Simulation summary

Q: What does rMS-RPBEl give for UNi4Al (space group F-43m)?
A: The density of states within about 0.2 eV of the Fermi level is 1.465 states/eV per atom.

Task: estimate the r²SCAN result for orthorhombic MoReS$_2$Te$_2$ (space group Imm2) (ε$_{biax}$ = +1.6% in the (001) plane, all other strains zero).
Answer: mean distance to the nearest neighbour 2.503 Å, shortest distance from Te to its first shell of neighbours 2.810 Å and longest distance from Te to its first shell of neighbours 2.933 Å

Task: estimate the HSE result for orthorhombic Ti$_3$Sn (remark: doubtful: it includes the strain energy of another functional's geometry).
Answer: energy of formation -0.31 eV/atom

Q: What does AM05 give for tetragonal ordered Al$_{0.5}$Ga$_{0.5}$Te (space group P4/nmm)?
A: The computed band gap is 0.00 eV.

Task: estimate the r2SCAN+D3(BJ) result for chloranil (C$_6$Cl$_4$O$_2$) (ε$_{biax}$ = +1.5% in the (001) plane, all other strains zero) (remark: doubtful).
Answer: hole mass (harmonic mean over directions) 2.883 m_e

Task: estimate the SevenNet-l3i5 (machine-learned potential) result for rhombohedral Ga$_7$AlP$_4$Sb$_4$ (space group R3m).
Answer: lowest optical phonon at the zone centre (negative if imaginary) 26.60 cm⁻¹

Q: What does DFT-LDA give for RuPt2AgAl4 (space group Pmmm) (remark: doubtful: it includes the strain energy of another functional's geometry)?
A: The energy of formation is -0.70 eV/atom.

Task: estimate the r2SCAN+rVV10 result for orthorhombic IrCuN$_4$ (space group Cmmm).
Answer: energy of formation 1.36 eV/atom